Simulation summary

r²SCAN+rVV10 predicts that a supported Ta cluster (3 atoms) on clean TiO2(110) in the rutile structure (lowest heaped or upright form) (remark: depends on the slab's thickness) has a shortest Ta-Ta internuclear distance in the cluster of 2.49 angstrom, a shortest distance to a surface O atom of 2.00 angstrom, an overall charge state of the cluster from Bader charge analysis of 2.52 e, a net spin magnetization of the cluster by Hirshfeld partitioning of 1.0 Bohr magnetons and an adhesion energy from a single-point free-cluster reference at the supported geometry (positive if bound) of 9.38 eV.